| formula | space group | system | functional | ω$_{harm}$ (64-site cell, 1 k-point) [cm^-1] |
|---|---|---|---|---|
| zinc-blende InP | F$\bar{4}$3m, #216 | C–Sn defect pair ($\mathrm{C_{P}}$–$\mathrm{Sn_{In}}$), charge 0, C3v symmetry, local vibrational mode: the 2nd highest of 2, 2-fold degenerate | HSE06 at r2SCAN's lattice | 521 |